First-principles data

[r2SCAN] Y₄TeS₂ (R3̄m): elongation of the Wulff polyhedron = 1.12, flatness of the Wulff polyhedron = 1, weighted surface energy of the Wulff shape = 0.657 J/m2, energy of formation of a 5 nm nanocrystal = -1.570 eV/atom
[r2SCAN+rVV10] CaRhBi (Pnma): elongation of the Wulff polyhedron = 1.01, flatness of the Wulff polyhedron = 1.11, surface area fraction of the dominant form on the equilibrium crystal shape = 23 %, weighted surface energy of the Wulff shape = 1.013 J/m2, energy of formation of a 5 nm nanocrystal = -0.467 eV/atom, equilibrium crystal shape (ECS) sphericity Ψ = 0.96
[r2SCAN+rVV10] Cs₁₃Nb₂In₆As₁₀ (P1̄): elongation of the Wulff polyhedron = 1.35, flatness of the Wulff polyhedron = 1.172, surface area fraction of the dominant form on the equilibrium crystal shape = 22 %, weighted surface energy of the Wulff shape = 0.26 J/m2, energy of formation of a 5 nm nanocrystal = -0.551 eV/atom, equilibrium crystal shape (ECS) sphericity Ψ = 0.88
[r2SCAN] La₄CoBr₅ (C2/m): elongation of the Wulff polyhedron = 2.56, flatness of the Wulff polyhedron = 1.35, surface area fraction of the dominant form on the equilibrium crystal shape = 43 %, weighted surface energy of the Wulff shape = 0.19 J/m2, energy of formation of a 5 nm nanocrystal = -1.565 eV/atom, equilibrium crystal shape (ECS) sphericity Ψ = 0.76
[r2SCAN] Sc5Ga2O2 (Imma) (remark: with most of the surface rearranged): elongation of the Wulff polyhedron = 1.04, flatness of the Wulff polyhedron = 1.003, surface area fraction of the dominant form on the equilibrium crystal shape = 27 %, weighted surface energy of the Wulff shape = 1.17 J/m2, energy of formation of a 5 nm nanocrystal = -1.565 eV/atom, equilibrium crystal shape (ECS) sphericity Ψ = 0.95
[r2SCAN] Ga₂VO₄ (Imma): elongation of the Wulff polyhedron = 1.03, flatness of the Wulff polyhedron = 1.208, surface area fraction of the dominant form on the equilibrium crystal shape = 39 %, weighted surface energy of the Wulff shape = 0.90 J/m2, energy of formation of a 5 nm nanocrystal = -2.061 eV/atom, equilibrium crystal shape (ECS) sphericity Ψ = 0.91
[r2SCAN] LaMn₂B₆ (Immm): elongation of the Wulff polyhedron = 1.13, flatness of the Wulff polyhedron = 1.1, weighted surface energy of the Wulff shape = 2.085 J/m2, energy of formation of a 5 nm nanocrystal = -0.360 eV/atom
[r2SCAN] TiRuO₄ (Cmmm): elongation of the Wulff polyhedron = 1.39, flatness of the Wulff polyhedron = 1.27, surface area fraction of the dominant form on the equilibrium crystal shape = 34 %, weighted surface energy of the Wulff shape = 1.214 J/m2, energy of formation of a 5 nm nanocrystal = -2.088 eV/atom
[r2SCAN] Y₂NiGa (P2₁/m): elongation of the Wulff polyhedron = 1.09, flatness of the Wulff polyhedron = 1.18, surface area fraction of the dominant form on the equilibrium crystal shape = 27 %, weighted surface energy of the Wulff shape = 1.13 J/m2, energy of formation of a 5 nm nanocrystal = -0.324 eV/atom, equilibrium crystal shape (ECS) sphericity Ψ = 0.91
[r2SCAN] GaCrO3 (C2/c): elongation of the Wulff polyhedron = 1.002, flatness of the Wulff polyhedron = 1.38, surface area fraction of the dominant form on the equilibrium crystal shape = 24 %, weighted surface energy of the Wulff shape = 1.55 J/m2, energy of formation of a 5 nm nanocrystal = -2.119 eV/atom, equilibrium crystal shape (ECS) sphericity Ψ = 0.92
[r2SCAN+rVV10] NaSc3Se4 (P63/mmc): elongation of the Wulff polyhedron = 1, flatness of the Wulff polyhedron = 1.26, weighted surface energy of the Wulff shape = 0.828 J/m2, energy of formation of a 5 nm nanocrystal = -1.692 eV/atom, equilibrium crystal shape (ECS) sphericity Ψ = 0.95
[r2SCAN+rVV10] Hf₃Si₂ (P4/mbm): elongation of the Wulff polyhedron = 1, flatness of the Wulff polyhedron = 1.01, weighted surface energy of the Wulff shape = 2.43 J/m2, energy of formation of a 5 nm nanocrystal = -0.529 eV/atom, equilibrium crystal shape (ECS) sphericity Ψ = 0.96